Calculated properties

## clean Cu(111), bis(ethylcyclopentadienyl)ruthenium adsorbed on a full inhibitor layer of thiophene (bound by thiophene → C4H3S* + ½ H2; 4.7 per nm²), less one molecule per cell,, lateral cell area: 1.48 nm²
optB88-vdW//r2SCAN+rVV10 results
remark: not checked against measurements
adsorption energy of the intact molecule, negative when bound: -1.11 eV

## TiN (100), bare, Mo(CO)6 adsorbed on a full inhibitor layer of trichloro(propyl)silane (bound by Si(nPr)Cl3 → SiC3H7Cl2* + Cl*; 1.7 per nm²), less one molecule per cell,, lateral cell area: 1.78 nm²
optB88-vdW//r2SCAN+rVV10 results
remark: not checked against measurements; its electronic state is in doubt
adsorption energy of the intact molecule, negative when bound: -1.34 eV

## amorphous HfO2 with 6.7×10¹⁴ OH/cm², dichlorodimethylsilane adsorbed, lateral cell area: 1.19 nm²
HSE06-D3(BJ)//r2SCAN+rVV10 results
remark: not checked against measurements; includes a rearrangement of the surface; one patch of a glass that a learned potential made; the adsorbed molecule has a nearly broken bond
adsorption energy of the intact molecule, negative when bound: -1.02 eV

## α-cristobalite SiO2(101) slab terminated by single silanols at a coverage of 4.9 nm⁻², bis(ethylbenzene)molybdenum adsorbed, lateral cell area: 1.63 nm²
r2SCAN+rVV10 results
remark: not checked against measurements
adsorption energy of the intact molecule, negative when bound: -1.02 eV

## Ru(0001), with a full layer of H in fcc hollows, tricarbonyl(trimethylenemethane)ruthenium adsorbed, 1.01 nm² cell
rev-vdW-DF2//r2SCAN+rVV10 results
remark: not checked against measurements
adsorption energy of the intact molecule, negative when bound: -0.41 eV

## bare W(110), (cyclopentadienyl)tris(dimethylamido)hafnium adsorbed on a full inhibitor layer of hexanethiol (bound by HexSH → C6H13S* + ½ H2; 6.1 per nm²), 1.48 nm² cell
r2SCAN+rVV10 results
remark: not checked against measurements
adsorption energy of the intact molecule, negative when bound: -0.59 eV

## amorphous Al2O3 with 7.2×10¹⁴ OH/cm², trimethylindium adsorbed on a full inhibitor layer of (dimethylamino)trimethylsilane (bound by SiMe3(NMe2) + H* → SiC3H9* + C2H7N; 2.7 per nm²), lateral cell area: 1.11 nm²
r2SCAN+rVV10 results
remark: not checked against measurements; one patch of a glass that a learned potential made; the slab has a lower form
adsorption energy of the intact molecule, negative when bound: -0.70 eV